crystal; system; theory; remark; result
clean Ru(0001); "reaction Ru(tmm)(CO)3 → C7H5O3Ru* + H* (by C-H scission; Ru(tmm)(CO)3 = tricarbonyl(trimethylenemethane)ruthenium) at a full inhibitor layer of ethanethiol (bound by EtSH → C2H5S* + ½ H2; 6.3 per nm²), in-plane cell area 1.57 nm²"; r2SCAN+rVV10; "not checked against measurements; the inhibitors move aside, over an unknown barrier"; adsorbed-product state energy with respect to the isolated reactants 1.83 eV
the reaction CH3C(CH2)N* → CH2C(CH2)N* + H* on Ni/Si-terminated NiSi(111); -; optB88-vdW//rev-vdW-DF2; "not checked against measurements; the surface itself rearranges"; reaction energy with each species adsorbed separately -0.32 eV
Ir(111): cyclo[CCCH₂CH₂CCHCH₂CH]* → cyclo[CCCH₂CHCCHCH₂CH]* + H*; -; RPBE//rev-vdW-DF2; not checked against measurements; reaction energy with each species adsorbed separately 0.18 eV
the reaction Al(N(CH3)2)F* → Al(N(CH3)2)* + F* on Al-terminated RuAl(100); -; r2SCAN+rVV10//rev-vdW-DF2; this method puts whole depositions too far uphill; reaction energy with each species adsorbed separately 0.55 eV
Mo(NH₂)F₄_ads + H_ads → Mo(NH₂)F₃_ads + HF_ads on Mo₂N(001) (β phase, Mo/N-terminated); -; optB88-vdW//rev-vdW-DF2; this method puts whole depositions too far uphill; reaction energy with each species adsorbed separately 1.15 eV
clean W(110); "reaction [C4H3N]H* + MoCl5 → [C4H3N]MoCl4* + HCl at a full inhibitor layer of pyrrole (bound by pyrrole → C4H4N* + ½ H2; 4.7 per nm²), in-plane cell area 1.48 nm²"; optB88-vdW//r2SCAN+rVV10; "not checked against measurements; the separated products may be too high"; reaction energy from the separated reactants to the separated products -0.62 eV
a-SiO₂ with OH:Si = 1:6 (Si₃₆O₇₅H₆ cell); reaction Si-OH + HCl → Si-Cl + H2O of one molecule with one Si-OH bond, for a single site chosen for its low-energy transition state, bond length 1.61 Å, the Si under attack bound to 4 O and the departing O to 1 H and 1 Si at 125° to that bond; rev-vdW-DF2 on r2SCAN+rVV10 geometries; "the same calculation in r2SCAN+rVV10 missed its lab check on reaction energies; the glass is a bond-switching model"; reaction energy ΔE (from the isolated molecule and bare glass, byproduct released as gas, negative if favorable) 0.36 eV
α-cristobalite SiO2(101) with 4.9 single silanols per nm²; "reaction O-H* + Ru(EtCp)2 → O-Ru(EtCp)* + EtCpH (Ru(EtCp)2 = bis(ethylcyclopentadienyl)ruthenium) at a full inhibitor layer of (dimethylamino)trimethylsilane (bound by SiMe3(NMe2) + H* → SiC3H9* + C2H7N; 2.5 per nm²), 1.63 nm² cell"; HSE06-D3(BJ)//r2SCAN+rVV10; not checked against measurements; "adsorbed-product state energy with respect to the isolated reactants 2.74 eV; reaction energy from the separated reactants to the separated products 2.44 eV"
native copper oxide modeled as Cu₂O(100) with 5.6 bridging OH nm⁻²; "reaction Ru(tmm)(CO)3 → Ru(tmm)(CO)2* + CO (Ru(tmm)(CO)3 = tricarbonyl(trimethylenemethane)ruthenium) at a full inhibitor layer of 3-hexyne (bound by hexyne + H* → C6H11*; 2.8 per nm²), in-plane cell area 1.43 nm²"; HSE06-D3(BJ)//r2SCAN+rVV10; not checked against measurements; adsorbed-product state energy with respect to the isolated reactants 2.46 eV
loss of one H atom from adsorbed CNH to the surface, forming CN* and H*, on Al-terminated Al₃Ta(110); -; optB88-vdW//rev-vdW-DF2; not checked against measurements; reaction energy with each species adsorbed separately -0.03 eV
reaction Co(tmeda)Cl2* → Co(CH3N(CH2)CH2CH2N(CH3)CH3)Cl2* + H* on Si-terminated CoSi2(111); tmeda: tetramethylethylenediamine; RPBE//rev-vdW-DF2; this method puts whole depositions too far uphill; reaction energy with each species adsorbed separately 0.39 eV
Si(100)-(2×1), with one H on each dimer atom; etch step (*Si)2(*SiH)SiH + F2(g) → (*Si)(*SiH)SiHF + *SiF (F2 breaking the Si-Si back bond), 1.18 nm² cell; r2SCAN+rVV10; not checked against measurements; "reaction energy relative to the separated reactants -6.92 eV; lowest reaction energy found among the sites, separated reactants to product -7.00 eV"